{"formula": "Ca2Rh3Ir2B4", "sg": "Fmmm", "case": "Mössbauer signal from 193Ir nuclei", "xc": "DFT (r2SCAN)", "quadrupole splitting ΔEQ of Ir [mm/s]": 4.70, "Vzz(Ir) [×10²¹ V/m²]": 29.9, "EFG asymmetry parameter η at the Ir site": 0.34}